Simulation summary

formula & space group & case & method & remark & result \\
\hline
boron nitride & F-43m & N_B center, net spin 0 μB at charge +2 and 1 μB at charge +1 & DFT-HSE06 & the carrier changes its orbital on the way; such barriers missed their lab check, and real ones can be far lower & Marcus capture barrier (electron capture at charge +2) 0.53 eV; classical capture barrier from the configuration-coordinate curves (hole capture at charge +1) 0.00 eV; Marcus capture barrier (hole capture at charge +1) 0.06 eV \\
bare wurtzite ZnO(10-10) & - & N atom (in H3N2; bonded to H and N, and to Zn of the surface) of the adsorbed product of the step N2H4 → NHNH2* + H* (N2H4 dissociates at a bond to H), coverage 0.75 per nm² & HSE06 ΔSCF on r2SCAN+rVV10 geometries & the product may have lower forms & core-level N 1s binding energy (from the vacuum level of the adsorbate-free surface, calibrated to one measured line) 403.40 eV \\
indium gallium zinc oxide & R3m & Fe_In center, ordered model, charge +1, 4 unpaired electrons & DFT-PBEsol & its small supercell probably lowers the symmetry & on-site force constant of Fe (softest direction) 8.7 eV/Å²; on-site force constant of Fe (intermediate direction) 18.3 eV/Å²; on-site force constant of Fe (stiffest direction) 21.2 eV/Å² \\
elementary step BH2* + * → BH* + H* on Pt(111) & - & - & rev-vdW-DF2 & this method missed its lab check; no saddle was found on the path & energy of the proposed path's top above the adsorbed reactant 0.00 eV \\